DFT results

r2SCAN meta-GGA gives SrZnIn3 (I4mm) a magnitude of e²qQ/h at the Zn site of 6.72 MHz and a frequency of the uppermost Zn NQR line of 2.01 MHz.

r2SCAN meta-GGA gives MoCrMn (Imma) a magnitude of e²qQ/h at the Cr site of 6.47 MHz, a frequency of the uppermost Cr NQR line of 3.43 MHz, a Vzz(Mn) of 1.05 ×10²¹ V/m², an EFG asymmetry parameter η at the Mn site of 0.78, a magnitude of e²qQ/h at the Mn site of 8.41 MHz and a frequency of the uppermost Mn NQR line of 2.31 MHz.

r2SCAN+U predicts that Cu3GeCl2F6 (C2/m) has a magnitude of e²qQ/h at the Cl site of 24.7 MHz and a frequency of the uppermost Cl NQR line of 12.9 MHz.

r2SCAN meta-GGA predicts that ScVAu4 (P4/mmm) has a magnitude of e²qQ/h at the V site of 1.54 MHz and a frequency of the uppermost V NQR line of 0.327 MHz.

r2SCAN meta-GGA gives HfGeTe (P4/nmm) a magnitude of e²qQ/h at the Ge site of 79.0 MHz, a frequency of the uppermost Ge NQR line of 13.2 MHz, a Vzz(Te) of -6.01 ×10²¹ V/m² and an EFG asymmetry parameter η at the Te site of 0.00.

r2SCAN+U gives MnGaF5 (Immm) a magnitude of e²qQ/h at the Ga site of 9.14 MHz and a frequency of the uppermost Ga NQR line of 5.11 MHz.

r2SCAN+rVV10 predicts that CsNiPuS3 (Cmcm) has a magnitude of e²qQ/h at the Ni site of 43.1 MHz and a frequency of the uppermost Ni NQR line of 21.9 MHz.

r2SCAN+U gives NaZnVF6 (P-31c) a magnitude of e²qQ/h at the Zn site of 6.47 MHz, a frequency of the uppermost Zn NQR line of 1.94 MHz, a Vzz(V) of 9.30 ×10²¹ V/m², an EFG asymmetry parameter η at the V site of 0.00, a magnitude of e²qQ/h at the V site of 11.7 MHz and a frequency of the uppermost V NQR line of 2.50 MHz.

r2SCAN meta-GGA predicts that CaPd2Bi (Pmmn) has a magnitude of e²qQ/h at the Pd site of 112 MHz, a frequency of the uppermost Pd NQR line of 33.0 MHz, a Vzz(Bi) of 5.26 ×10²¹ V/m², an EFG asymmetry parameter η at the Bi site of 0.77, a magnitude of e²qQ/h at the Bi site of 53.7 MHz and a frequency of the uppermost Bi NQR line of 8.50 MHz.

r2SCAN meta-GGA gives TaMoNi14 (P4/mmm) a magnitude of e²qQ/h at the Mo site of 0.698 MHz and a frequency of the uppermost Mo NQR line of 0.210 MHz.

r2SCAN meta-GGA gives AlB2 (P6/mmm) a magnitude of e²qQ/h at the B site of 0.956 MHz and a frequency of the uppermost B NQR line of 0.478 MHz.

r2SCAN meta-GGA gives ordered Sr0.5Ca0.5Zn (P4/mmm) a magnitude of e²qQ/h at the Ca site of 0.274 MHz, a frequency of the uppermost Ca NQR line of 0.059 MHz, a Vzz(Zn) of 1.47 ×10²¹ V/m², an EFG asymmetry parameter η at the Zn site of 0.86, a magnitude of e²qQ/h at the Zn site of 4.33 MHz and a frequency of the uppermost Zn NQR line of 1.17 MHz.

r2SCAN+rVV10 predicts that Na3Ca3GaSb4 (P63mc) has a magnitude of e²qQ/h at the Ca site of 0.771 MHz, a frequency of the uppermost Ca NQR line of 0.160 MHz, a Vzz(Ga) of 2.63 ×10²¹ V/m², an EFG asymmetry parameter η at the Ga site of 0.00, a magnitude of e²qQ/h at the Ga site of 10.9 MHz and a frequency of the uppermost Ga NQR line of 5.44 MHz.

r2SCAN+U+rVV10 gives RbNaFe2Cl6 (C2/c) a magnitude of e²qQ/h at the Na site of 0.515 MHz, a frequency of the uppermost Na NQR line of 0.281 MHz, a Vzz(Fe) of 16.4 ×10²¹ V/m² and an EFG asymmetry parameter η at the Fe site of 0.24.

r2SCAN meta-GGA predicts that MnPd5Ge (P4/mmm) has a magnitude of e²qQ/h at the Ge site of 2.19 MHz and a frequency of the uppermost Ge NQR line of 0.365 MHz.

r2SCAN meta-GGA predicts that LaMgPtAu (R3m) has a magnitude of e²qQ/h at the Mg site of 12.3 MHz and a frequency of the uppermost Mg NQR line of 3.68 MHz.